DFT results

Within DFT (LDA), tetragonal Zr3Zn (No. 139) is found to have a DOS near E_F (about ±0.2 eV) of 0.657 states/eV per atom and a ⟨v_F⟩ of 3.503 10⁵ m/s.